Simulation summary

formula  symmetry  case  functional  surface energy [J/m2]
MgLi2Cl4(001)  Imma  -  r2SCAN+rVV10  0.4
Ti2MnFe  Fm-3m  (100) surface  r2SCAN  1.9